Calculated properties

compound  case  theory  remark  result
Al on Ga's site with added F near the interface of amorphous HfO2 on amorphous InGaZnO4  2.9 Å into the amorphous InGaZnO4 from interface 1  HSE06  one site in one model; a metastable level; its depth differs with its charge; this method missed its lab check  defect level (0/-1) above E$_{V}$ of a-InGaZnO$_{4}$ 0.98 eV
C on O's site with added H near the interface of amorphous SiO2 on amorphous InGaZnO4  2.5 Å into the amorphous InGaZnO4 from interface 2  HSE06  one site in one model; one charge is only metastable; the glass itself may hold the carrier; the passivant doesn't stay bonded at the defect; includes a wider rearrangement of the stack; an unsure charge correction; its depth differs with its charge; this method missed its lab check  defect level (+5/+4) above E$_{V}$ of a-InGaZnO$_{4}$ 3.54 eV
an O vacancy with 2 N in place of 2 O beside it near the interface of amorphous Al2O3 on amorphous InGaZnO4  0.7 Å into the amorphous InGaZnO4 from interface 2  HSE06  one site in one model; a metastable level; the glass itself may hold the carrier; involves a charge at which two N have bonded as N2 or its anion; the defect moves or rebonds away from this site; includes a wider rearrangement of the stack; this method missed its lab check  defect level (+2/+1) above E$_{V}$ of a-InGaZnO$_{4}$ 1.77 eV